Calculations on Li-ended γ-LiAlO2-structured LiAlO2 (101) with a TiN (001) overlayer with r²SCAN+rVV10 with HSE06 band edges yield an electron barrier of 1.25 eV.
With r²SCAN+rVV10 with HSE06 band edges, we obtain for Pnma Pd3B(001) on F-43m ZnTe(110) (remark: this method failed a lab check: a barrier's change between two metals on one substrate) an electron barrier of 1.22 eV and a hole barrier of 0.81 eV.
With r²SCAN with HSE06 band edges, we obtain for Co2Si on an AlGaSb2 (001) substrate (remark: this method failed a lab check: a barrier's change between two contacts on one III–V crystal; this method failed a lab check: a barrier's change between two nitrides or other such compounds on Si or Ge) an electron barrier of 0.50 eV and a hole barrier of 0.34 eV.
With r²SCAN with HSE06 band edges, we obtain for TaSi2 on an AlGaAs2 (001) substrate (remark: this method failed a lab check: a barrier's change between two contacts on one III–V crystal; this method failed a lab check: a barrier's change between two nitrides or other such compounds on Si or Ge) an electron barrier of 0.81 eV and a hole barrier of 0.93 eV.